DFT results

At the r²SCAN+rVV10 level, thallium(I) selenide (P$\bar{3}$m1, trigonal) shows a calculated band gap with SOC of 0.00 eV.